Simulation summary

r²SCAN+rVV10//rev-vdW-DF2 gives the reaction dmap* → CH3N(CH3)CH2C(CH3)O* + H* on Ni-terminated δ-Ni2Si(100) (axes b < a < c) precovered with 15.3 Si per nm² (1.05 nm² cell, dmap: 1-dimethylamino-2-propoxide) (remark: the same calculation in rev-vdW-DF2 missed its lab check on clean surfaces' barriers; a structure isn't fully relaxed) a forward barrier Ea,fwd, referenced to the adsorbed reactant of 1.93 eV and a ΔETS relative to the clean surface (gas-phase reference for both) of 0.94 eV.
PBEsol ΔSCF on r²SCAN+rVV10 geometries predicts that a C atom (in C2H6N; bonded to 3 H and N; one of 2 alike) of reacted Hf(NMe2)4 (split into C6H18HfN3 (on O and Ti) and C2H6N (on Ti)) on bare r-TiO2(110) (rutile phase) (coverage = 0.87/nm2) (remark: its lab check passed, but had no case like this; other products may be lower) has a C 1s binding energy (referenced to the vacuum level of the adsorbate-free surface, calibrated to one measured line) of 291.12 eV.